Calculated properties

An O atom (bonded to 1 Ga and 2 Zn; 3.18 Å from the defect) at an O vacancy holding one H (charge +1; as H on metal; the missing O was bonded to 3 In and 1 Zn; nearest metals Zn at 1.8 Å, In at 2.2 Å, In at 2.3 Å, In at 2.5 Å and Zn at 3.0 Å) in amorphous form of InGaZnO4 was studied in r²SCAN (remark: not checked against measurements; a learned potential made the glass; without the cell's charged background, about 0.2 eV higher per unit of positive charge; with the core hole its sign may differ), where its initial-state contribution to the O 1s binding energy shift from the average over O atoms in the defect-free film equals 0.42 eV and its O 1s BE shift (initial state only, same atom, defective minus pristine) equals -0.01 eV.